First-principles data

When manganese bismuth selenide (space group C2/m, No. 12) is calculated with r2SCAN+rVV10, the calculated density is 7.07 g cm⁻³, the formation energy with respect to competing phases is 1 meV/atom and the E_coh is 3.33 eV atom⁻¹.